According to r2SCAN meta-GGA, an interstitial N₂ molecule in 3:2:1 amorphous In-Ga-Zn oxide (ratio In:Ga:Zn) (remark: a learned potential made the glass; not checked against measurements; a lower hop is often missed; one hop doesn't show how mobile it is) has a standard deviation across sites next to voids of the minimum single-jump diffusion barrier of N₂ (q = 0) of 0.79 eV.